{"compound": "orthorhombic Sb2Se3", "space_group": "Pnma", "system": "-1% biaxial strain in the (010) plane", "method": "HSE06+D3", "lowest zone-center optical phonon frequency (negative if imaginary) [cm-1]": 16.38}
{"compound": "LiAgCaPbBr6", "space_group": "R3", "method": "r²SCAN", "mass per unit volume [g/cc]": 4.660, "mean nearest-neighbour (NN) spacing [Å]": 2.811, "length of lattice vector a [Å]": 7.253, "unit-cell parameter c [Å]": 19.75, "mean Li–neighbor distance (6 nearest neighbors) [Å]": 2.803, "mean Ag–neighbor distance (6 nearest neighbors) [Å]": 2.901}
{"compound": "Sr2CuO4", "space_group": "I4/mmm", "system": "at 8 GPa", "method": "GGA-PBEsol", "atomic volume [Å^3/atom]": 12.1}
{"compound": "Ga6AlN7", "space_group": "I-4m2", "method": "DFT-LDA", "remark": "doubtful: it includes the strain energy of another functional's geometry", "formation enthalpy [eV/atom]": -0.94}
{"compound": "AgCuHgGeS4", "space_group": "I-4", "method": "HSE", "atomic volume [Å^3/atom]": 21.7}
{"compound": "NiPt2Fe", "space_group": "P4/mmm", "method": "AM05", "magnetization M [μ_B/atom]": 1.19}
{"compound": "CaCo2Si2", "space_group": "I4/mmm", "system": "-1.2% biaxial strain in the (001) plane", "method": "HSE", "atomic volume [Å^3/atom]": 14.4}
{"compound": "CaCdGa3", "space_group": "F222", "method": "PBEsol+D3(BJ)", "calculated bandgap energy [eV]": 0.00}
{"compound": "Nb4GaC2P", "space_group": "P-6m2", "method": "TM", "formation enthalpy [eV/atom]": -0.78}
{"compound": "PbSn2ZnS4", "space_group": "Cm", "method": "r²SCAN", "lowest zone-center optical phonon frequency (negative if imaginary) [cm-1]": 44.74, "mean high-frequency relative permittivity": 8.887, "isotropically averaged refractive index n(λ → ∞)": 2.981}
{"compound": "SrVF6", "space_group": "R-3m", "method": "r2SCAN-L", "atomic volume [Å^3/atom]": 12.6}
{"compound": "TeSe2", "space_group": "C2", "system": "+1.6% uniaxial strain along [010], other dimensions held", "method": "optB86b-vdW", "remark": "doubtful: it relaxed to a cell whose proportions differ from the given one's by over 8%; without LO-TO splitting", "top zone-centre optical mode [cm-1]": 172}
{"compound": "MgPd2Sb", "space_group": "Immm", "method": "HSE", "atomic volume [Å^3/atom]": 17.0}
{"compound": "ZnGePAs", "space_group": "R3m", "system": "at 4 GPa", "method": "HISS", "atomic volume [Å^3/atom]": 20.2}
{"compound": "Li2GaAlSe4", "space_group": "I-42m", "method": "GGA-PBEsol", "static dielectric constant ε0": 8.2}
{"compound": "Ta2Cu", "space_group": "Fmmm", "method": "HSE", "formation enthalpy [eV/atom]": 0.09}
{"compound": "TiIn4N5", "space_group": "I-4m2", "method": "vdW-DF", "formation enthalpy [eV/atom]": -0.33}
{"compound": "FeTaSe3", "space_group": "P21/m", "method": "r2SCAN+D3(BJ)", "remark": "not the ground state", "near-Fermi-level density of states (DOS, window half-width ≈ 0.4 eV) [states/eV per atom]": 0.374, "spin polarization around the Fermi energy [%]": -59.72, "highest Gamma-point phonon wavenumber of the calculated cell [cm-1]": 312.3, "largest local magnetic moment (spin contribution) [μ_B]": 2.984}
{"compound": "Mg5ZnS2Te4", "space_group": "P3m1", "method": "HSE", "lowest zone-center optical phonon frequency (negative if imaginary) [cm-1]": 24.78}
{"compound": "Mn2CoAl", "space_group": "F-43m", "system": "+1.5% shear strain between [110] and [001]", "method": "CHGNet 0.3.0 (machine-learned potential)", "lowest zone-center optical phonon frequency (negative if imaginary) [cm-1]": 138.0}
{"compound": "Nb2CuC MAX phase", "method": "r²SCAN", "atomic volume [Å^3/atom]": 14.0}
{"compound": "Ga2B2AsBi3", "space_group": "C2", "method": "GGA-PBEsol", "longitudinal sound speed in the polycrystalline material [km s⁻¹]": 3.924, "S-wave velocity of the polycrystalline material [km s⁻¹]": 2.294, "θD from elastic constants [K]": 265.5}
{"compound": "AgCu5", "space_group": "P4/mmm", "system": "at 10 GPa", "method": "rev-vdW-DF2", "near-Fermi-level density of states (DOS, window half-width ≈ 0.2 eV) [states/eV per atom]": 0.290}
{"compound": "AlB2-type CrB2", "space_group": "P6/mmm", "system": "+0.75% biaxial strain in the (11-20) plane", "method": "GGA-PBEsol", "magnetization M [μ_B/atom]": 0.22}